formula & space group & system & functional & remark & result \\
\hline
WTiBi2O8 & C2, #5 & N_O defect (site 4 of 4), 12.5% N & DFT-PBE & - & net spin moment of the cell 1 μB \\
AlInSc2O6 & R3, #146 & Pb_Al defect, 1 in 4 & DFT-PBEsol & - & net spin moment of the cell 1 μB; largest spin moment on one atom 0.133 μB \\
Al2GaInO6 & R3, #146 & neutral V_Al defect (site 1 of 2), 40-atom cell & DFT-PBE & - & net spin moment of the cell 3 μB; largest spin moment on one atom 0.383 μB \\
alpha-TiCl3 & R-3, #148 & Cd_Ti defect, 25% Cd & r²SCAN+D3(BJ) & - & net spin moment of the cell 1.982 μB; largest spin moment on one atom 0.790 μB \\
ScInGa2O6 & P-3m1 & Cd substituting for Ga, 1 in 6 & DFT-PBEsol & - & net spin moment of the cell 1 μB; largest spin moment on one atom 0.208 μB \\
rock-salt PbTe & - & neutral V_Pb defect, 32-atom cell & TPSS & - & net spin moment of the cell 0.003 μB; largest spin moment on one atom 0.000 μB \\
Al8GaInAs10 & P1, #1 & neutral V_As defect (site 8 of 10), 40-atom cell & DFT-PBE & doubtful & net spin moment of the cell 0.332 μB; largest spin moment on one atom 0.028 μB \\
SrCaO2 & R-3m & N substituting for O, 1 in 14 & DFT-r2SCAN & - & net spin moment of the cell 0.999 μB \\